First-principles data

[HSE06] CdSiCl6 [R-3, rhombohedral]: formation energy = -1.01 eV atom⁻¹
[PBEsol] SnAg2CaS4 [I-42m, tetragonal]: formation energy = -0.69 eV atom⁻¹
[LAK] TiPt [R-3m] (remark: doubtful: it includes the strain energy of another functional's geometry): formation energy = -0.58 eV atom⁻¹
[LDA] AgScSi2 [P4/nmm, tetragonal] (remark: doubtful: it includes the strain energy of another functional's geometry): formation energy = -0.35 eV atom⁻¹
[SevenNet-0 (machine-learned potential)] AgCu2RhMg4 [R-3m, rhombohedral]: formation energy = -0.25 eV atom⁻¹
[MS-B86bl] Zn2NbGe [P4/mmm, tetragonal]: formation energy = -0.15 eV atom⁻¹
[PBEsol] Ga5Sc4La [P4/mmm, tetragonal]: formation energy = -0.62 eV atom⁻¹
[r²SCAN] Hf5C4S [R-3m, rhombohedral]: formation energy = -1.25 eV atom⁻¹
[PBEsol+D3(BJ)] BeNa2F4 [I-42m] (remark: doubtful: it includes the strain energy of another functional's geometry): formation energy = -2.91 eV atom⁻¹
[MACE-MPA-0 (machine-learned potential)] Fe3TiHfSb2 [R3m, rhombohedral]: formation energy = -0.35 eV atom⁻¹
[optPBE-vdW] Pd2BaSi [Pmmn, orthorhombic]: formation energy = -0.69 eV atom⁻¹
[PET-OMat-S (machine-learned potential)] Au5Mn [Amm2, orthorhombic] (remark: not the ground state): formation energy = -0.03 eV atom⁻¹